Computed values

r²SCAN gives In3 Ru1 (P4₂/mnm, No. 136) ((110) in-plane biaxial strain of +2.4%) a strain energy of 13.64 meV atom⁻¹ and an average in-plane stress (tensile positive) of 3.903 GPa.

HSE06 gives Al1 Si1 Ti1 (P6̄2m, No. 189) (using the ScAlSi cell parameters) a mean density of states in a window of roughly ±0.2 eV centred on E_F of 0.612 states/eV per atom.